hexagonal lanthana (P-3m1, #164), N-Si pair (N_O–Si_La), charge -2, at a 6-fold site of O, C1 but nearly Cs symmetry | HSE06 at r2SCAN's lattice | average Si–O bond length over 2 bonds to the defect Si: 1.761 Å | N-Si bond distance at the defect site: 1.803 Å